compound, symmetry, system, method, "r_min(Ni–Se), charge state q = 0 [Å]", "Ni off-site displacement, q = 0 [Å]", "r_min(Ni–Se), charge state q = -1 [Å]", "Ni off-site displacement, q = -1 [Å]", "r_min(Ni–Se), charge state q = -2 [Å]", "Ni off-site displacement, q = -2 [Å]"
2H-molybdenum diselenide, #194, molybdenum-site nickel, DD-RSH-CAM, 2.49, 0.19, 2.54, 0.05, 2.43, 0.42